K3Ag3Sb2 in R-3m was studied in HSE06, where its net spin moment equals 0.00 Bohr magnetons per atom.
Within r2SCAN+U, Ag₂V₂F₁₅ in P1̄ is found to have a net spin moment of 0.00 Bohr magnetons per atom.
DyCuGe2 in Cmcm was studied in r²SCAN (remark: 4f moments left out), where its net spin moment equals 0.00 Bohr magnetons per atom.
Within r2SCAN+rVV10, MnCrNbO₆ in P312 is found to have a net spin moment of 0.00 Bohr magnetons per atom.
Mg₂NiH₄ in I4̄2m was studied in r2SCAN+rVV10, where its net spin moment equals 0.00 Bohr magnetons per atom.
Within r2SCAN+rVV10, AgI in P6₃cm is found to have a net spin moment of 0.00 Bohr magnetons per atom.
Within r2SCAN+U, Ra₂FeRuO₆ in P6₃mc is found to have a net spin moment of 0.20 Bohr magnetons per atom.
Within vdW-DF3-opt2, Hg2PtI6 in P-1 is found to have a net spin moment of 0.00 Bohr magnetons per atom.
Within PBE, Ca₃Fe₂O₆ in I4/mmm is found to have a net spin moment of 0.00 Bohr magnetons per atom.
K3NbS4 in I-43m was studied in r²SCAN, where its net spin moment equals 0.00 Bohr magnetons per atom.
LiLaSi in P63/mmc was studied in r²SCAN, where its net spin moment equals 0.00 Bohr magnetons per atom.
Within r²SCAN, Mn₂ReN₃ in P6₃/mmc is found to have a net spin moment of 0.00 Bohr magnetons per atom.